Computed values

Q: What does r2SCAN on r2SCAN+rVV10 geometries give for a vacuum-separated Hf0.5Zr0.5O2 (101) slab containing 8 cation planes and constructed from the non-centrosymmetric orthorhombic structure (space group Pca2_1) (P along c, Hf and Zr ordered on alternate planes, F substituted for 2 O per 37 Å² on each face, 2 F per O removed) (remark: not checked against measurements; it may have no barrier to the lower form; only metastable)?
A: The vacuum level at the polarization's positive face minus that at its negative face is -1.03 eV.